First-principles data

Crystal, Symmetry, Functional, Remark, Magnetic moment per atom [μB per atom]
hexagonal BaAl(BO₃)F₂, P6₃/m, r2SCAN+rVV10, -, 0.00
orthorhombic cesium gold selenide CsAuSe, Cmcm, r2SCAN meta-GGA, -, 0.00
orthorhombic zirconium carbide Zr₃C₂, Fddd, r2SCAN meta-GGA, -, 0.00
orthorhombic MgPH₂Br, I2₁2₁2₁, r2SCAN meta-GGA, -, 0.00
triclinic gadolinium yttrium fluoride GdYF₆, P1̄, r2SCAN meta-GGA, the magnetic order is undecided, 0.88
monoclinic OsReAsS₃, P2₁, r2SCAN+rVV10, -, 0.00
tetragonal potassium bismuth titanium oxide KBiTi₂O₆, I4mm, HSE06 hybrid DFT, -, 0.00
monoclinic palladium bromide PdBr₂, C2/c, r2SCAN+rVV10, -, 0.00